Computed values

At the r²SCAN level, K2HfF6 [C2/c] shows an ε_inf of 2.22, a lowest optical phonon frequency of 53 cm-1, a highest zone-centre phonon wavenumber with the longitudinal-optical (LO) correction of 549 cm-1, a refractive index for light polarised along the slowest principal axis of 1.50 and a largest principal value of Z*(Hf) of 4.80 e.

According to r²SCAN, Rb2TiF6 (rubidium hexafluorotitanate) [P-3m1] has an ε_inf of 2.27, a wavenumber of the lowest optical phonon at the Γ point of 73 cm-1, a highest zone-centre phonon wavenumber with the longitudinal-optical (LO) correction of 664 cm-1, a lowest IR-active phonon frequency of 85 cm-1 and a static birefringence of 0.10.

According to r²SCAN, As2HgK4 [R-3m] has an ε_inf of 4.73.

According to r²SCAN, K3NbO4 [Pmn21] has an ε_inf of 2.42, a wavenumber of the lowest optical phonon at the Γ point of 54 cm-1, a highest zone-centre phonon wavenumber with the longitudinal-optical (LO) correction of 815 cm-1 and a mean polar phonon frequency of 176 cm-1.

At the r²SCAN level, Cs2HfLi2Te4 [C2/m] shows an ε_inf of 6.43, a lowest optical phonon frequency of 43 cm-1, a highest zone-centre phonon wavenumber with the longitudinal-optical (LO) correction of 359 cm-1, a refractive index for light polarised along the slowest principal axis of 2.81 and a largest principal value of Z*(Hf) of 8.00 e.

At the r²SCAN level, Cl2CsCu2I [P21/m] shows an ε_inf of 3.62.

Experiment gives BaZrO3 (Pm-3m) an electronic permittivity of 4. At the HSE06 level, cubic BZO [Pm-3m] shows an ε_inf of 4.25, a wavenumber of the lowest optical phonon at the Γ point of 100 cm-1 and a highest zone-centre phonon wavenumber with the longitudinal-optical (LO) correction of 696 cm-1.

At the r²SCAN level, CdLi2O4Si [Pmn21] shows an ε_inf of 3.05, a wavenumber of the lowest optical phonon at the Γ point of 79 cm-1, a highest zone-centre phonon wavenumber with the longitudinal-optical (LO) correction of 988 cm-1 and a mean polar phonon frequency of 253 cm-1.

At the PBEsol level, CsF5Ti [P4/mmm] shows an ε_inf of 2.31, a wavenumber of the lowest optical phonon at the Γ point of 26 cm-1, a highest zone-centre phonon wavenumber with the longitudinal-optical (LO) correction of 716 cm-1, a static birefringence of 3.42 and a lowest IR-active phonon frequency of 62 cm-1.

At the r²SCAN level, Br2Se2Sn3 [C2/m] shows an ε_inf of 10.91.

According to PBEsol, BaAc2BeO5 [I4/mcm] has an ε_inf of 4.62, a wavenumber of the lowest optical phonon at the Γ point of 8 cm-1, a highest zone-centre phonon wavenumber with the longitudinal-optical (LO) correction of 735 cm-1 and a mean polar phonon frequency of 147 cm-1.

According to r²SCAN, CsO2Y [P63/mmc] has an ε_inf of 3.81, a wavenumber of the lowest optical phonon at the Γ point of 44 cm-1 and a highest zone-centre phonon wavenumber with the longitudinal-optical (LO) correction of 498 cm-1.

According to r²SCAN, Li2AuAlP2 [Ibam] has an ε_inf of 10.65.

When PbSe (Fm-3m) is measured, the electronic permittivity is 24 (cubic). According to r²SCAN, rock-salt lead(II) selenide [Fm-3m] has an ε_inf of 17.59.

At the r²SCAN level, K4Si3B3O12Cl [P-43n] shows an ε_inf of 2.42.

According to HSE06, LiNa3O6Ti2 [C2/m] has an ε_inf of 3.71, a wavenumber of the lowest optical phonon at the Γ point of 80 cm-1 and a highest zone-centre phonon wavenumber with the longitudinal-optical (LO) correction of 734 cm-1.

At the r²SCAN level, AgLiMoO4 [Imma] shows an ε_inf of 4.30, a lowest optical phonon frequency of -95 cm-1 and a highest zone-centre phonon wavenumber with the longitudinal-optical (LO) correction of 897 cm-1.

At the r²SCAN level, LiScSe2 [Pmmn] shows an ε_inf of 7.28, a wavenumber of the lowest optical phonon at the Γ point of 86 cm-1 and a highest zone-centre phonon wavenumber with the longitudinal-optical (LO) correction of 327 cm-1.

According to r²SCAN, 2H-LiSe2Ta has an ε_inf of 11.96, a wavenumber of the lowest optical phonon at the Γ point of 39 cm-1 and a highest zone-centre phonon wavenumber with the longitudinal-optical (LO) correction of 399 cm-1.

At the HSE06 level, C2CsO6Y [R-3m] shows an ε_inf of 2.48, a wavenumber of the lowest optical phonon at the Γ point of 38 cm-1 and a highest zone-centre phonon wavenumber with the longitudinal-optical (LO) correction of 1611 cm-1.

According to r²SCAN, Br3Cl2Li3O4 [C2] has an ε_inf of 3.03.

According to r²SCAN, KMgPO4 (potassium magnesium phosphate) [Pna21] has an ε_inf of 2.32.

According to r²SCAN, Ac2CN2O2 [P-3m1] has an ε_inf of 3.71.

At the r²SCAN level, Cs2SnGeCl6 [R3m] shows an ε_inf of 4.19.